First-principles data

* Fe1 Mn2 Rh3 Zr6 [Cmmm]: HSE06 (remark: doubtful: a missing or small moment may come from starting with too little spin, or none) enthalpy of mixing ΔH_mix from the P4/mmm end members Zr2MnRh and Zr2FeRh 40.16 meV atom⁻¹